Within r2SCAN, Sc3Zr2Sn3 (P63/mcm) is found to have a net magnetic moment of 0.0 μB per atom.
Within r2SCAN, tetragonal Sn₂TiO₆ (P4₂/mnm) is found to have a net magnetic moment of 0.0 μB per atom.
Within r2SCAN, Mn8CoNiPt6 (Cmcm) is found to have a net magnetic moment of 0.0 μB per atom.
V2W2O11 (P-1) was studied in r²SCAN+D4, where its net magnetic moment equals 0.0 μB per atom.
Within r2SCAN, orthorhombic OsCo₂Sc₁₂Si₂Sb (Immm) is found to have a net magnetic moment of 0.0 μB per atom.
orthorhombic CuTbBaSeS₂ (Cmcm) was studied in r2SCAN (remark: 4f moments left out), where its net magnetic moment equals 0.0 μB per atom.
Within r2SCAN, tetragonal PbBe₈Cu₇Ni₂ (P4/nmm) (remark: the magnetic order is undecided) is found to have a net magnetic moment of 0.0 μB per atom.
Within r²SCAN+U, NiAs-type MgO (P63/mmc) is found to have a net magnetic moment of 0.0 μB per atom.
Within PBEsol, tetragonal V₄SiSb₂ (I4/mcm) is found to have a net magnetic moment of 0.0 μB per atom.
Within r2SCAN, hexagonal ordered Ni₂Ge₀.₅Si₀.₅ (P6̄m2) is found to have a net magnetic moment of 0.0 μB per atom.
Within HSE06, tetragonal CoRbO₂ (I4̄2d) is found to have a net magnetic moment of 0.0 μB per atom.
monoclinic V₂₈O₄₃ (P2) was studied in r2SCAN, where its net magnetic moment equals 0.0 μB per atom.
rhombohedral RuW₃Hf₂ (R3̄m) was studied in r2SCAN, where its net magnetic moment equals 0.0 μB per atom.
Within r2SCAN, rhombohedral Mo₆NdAs₂S₆ (R3̄) (remark: 4f moments left out) is found to have a net magnetic moment of 0.0 μB per atom.
Within r2SCAN, Sc2AsS (I41/amd) is found to have a net magnetic moment of 0.0 μB per atom.
trigonal Ir₂NbTiB₅ (P3̄m1) was studied in r2SCAN, where its net magnetic moment equals 0.0 μB per atom.